Computed values

* GaN, substitutional tin impurity at the gallium site complexed with a nitrogen monovacancy (SnGa–VN), most stable geometry for each charge state: r²SCAN (remark: not checked against measurements) relaxation volume for q = +2, E_F at the VBM 7.3 Å3, relaxation volume (charge state +2, electron reservoir at the CBM) 18.7 Å3, biaxial strain coefficient of the formation energy ((001) plane, tensile strain positive) in charge state +2, Fermi energy at the valence-band maximum -176 meV/%, strain sensitivity of the defect formation energy under [100] uniaxial tensile stress, signed minimum over orientations (q = +2, Fermi level at VBM) -84 meV/%, strain coefficient of the formation energy (tension positive) for uniaxial loading along [100] with free lateral relaxation, most positive over orientations, charge +2, Fermi level at E_V -47 meV/%
* C (Fd-3m), B on C's site next to interstitial C, in its lowest form at each charge: DD-r²SCAN relaxation volume in charge state 0 11.4 Å3, biaxial strain coefficient of the defect formation energy ((001) plane, tensile positive), lowest value over all orientations, charge state 0 -724 meV/%, largest (most positive or least negative) strain derivative of the formation energy among defect orientations, (001) biaxial tension, q = 0 -346 meV/%, strain sensitivity of the defect formation energy under [110] uniaxial tensile stress, signed minimum over orientations (q = 0) -505 meV/%, strain sensitivity of the defect formation energy under [110] uniaxial tensile stress, signed maximum over orientations (q = 0) -150 meV/%
* BN (F-43m), interstitial Ar, in the lowest form on its migration path: HSE (remark: a rival form or path lies close; not checked against measurements) relaxation volume in charge state 0 19.0 Å3
* HfAl (Cmcm), added Hf atom, having taken the site of one Al, which it pushed off: r²SCAN (remark: may depend on the cell's size) defect relaxation volume (192-site supercell) 29.2 Å3, nearest defect atom–Al distance 2.76 angstrom
* cubic In2O3, substitutional tellurium impurity at the oxygen site (TeO), most stable geometry for each charge state: DD-r²SCAN (remark: not checked against measurements) relaxation volume in charge state 0 25.8 Å3, biaxial strain coefficient of the defect formation energy ((001) plane, tensile positive), lowest value over all orientations, charge state 0 -340 meV/%, largest (most positive or least negative) strain derivative of the formation energy among defect orientations, (001) biaxial tension, q = 0 -223 meV/%, strain sensitivity of the defect formation energy under [110] uniaxial tensile stress, signed minimum over orientations (q = 0) -184 meV/%, strain sensitivity of the defect formation energy under [110] uniaxial tensile stress, signed maximum over orientations (q = 0) -42 meV/%
* Si, platinum on a lattice site complexed with lithium in an interstitial position (Pt_Si–Li_i), most stable geometry for each charge state: HSE (remark: the spin is unsure) relaxation volume in charge state 0 4.1 Å3, biaxial strain coefficient of the defect formation energy ((001) plane, tensile positive), lowest value over all orientations, charge state 0 -142 meV/%, largest (most positive or least negative) strain derivative of the formation energy among defect orientations, (001) biaxial tension, q = 0 23 meV/%, strain sensitivity of the defect formation energy under [110] uniaxial tensile stress, signed minimum over orientations (q = 0) -108 meV/%, strain sensitivity of the defect formation energy under [110] uniaxial tensile stress, signed maximum over orientations (q = 0) 20 meV/%
* MgO (Fm-3m), Ti on Mg's site next to a vacancy of Mg, in its lowest form at each charge: r²SCAN (remark: not checked against measurements) relaxation volume for q = -1, E_F at the VBM 2.9 Å3, relaxation volume (charge state -1, electron reservoir at the CBM) -6.9 Å3
* m-HfO2, substitutional silicon impurity at the hafnium site complexed with a substitutional tantalum impurity at the hafnium site (SiHf–TaHf), most stable geometry for each charge state: r²SCAN (remark: not checked against measurements) relaxation volume for q = -1, E_F at the VBM 6.0 Å3, relaxation volume (charge state -1, electron reservoir at the CBM) 5.1 Å3, biaxial strain coefficient of the formation energy ((001) plane, tensile strain positive) in charge state -1, Fermi energy at the valence-band maximum 28 meV/%, dE^f/dε under [100] uniaxial tension, charge state -1, E_F = E_V -116 meV/%